Computed values

1. WTaS2Se2 (Pm, #6): DFT-r2SCAN (remark: doubtful: it includes the strain energy of another functional's geometry) ΔHf -0.89 eV per atom